First-principles data

Q: What does PBEsol give for β-PtO2 [#58] (-4.5% axial strain in the [001] direction)?
A: The volume is 10.5 Å³/atom.

Q: What does HSE12s give for Nb2Ge [#129]?
A: The calculated bandgap is 0.00 eV.
Experiment gives Nb2Ge (phase not stated) a band gap of 0 eV (a metal, no gap).

Q: What does mBEEF give for Ca4PSbBr2 [P2/m] (on the lattice of Ca4PAsBr2)?
A: The calculated direct band gap is 1.286 eV.

Q: What does HSE06 give for KCN [Pmmn]?
A: The formation enthalpy is -0.32 eV/atom.
In experiments on KCN (Fm-3m), the formation enthalpy is -113 kJ/mol (298 K).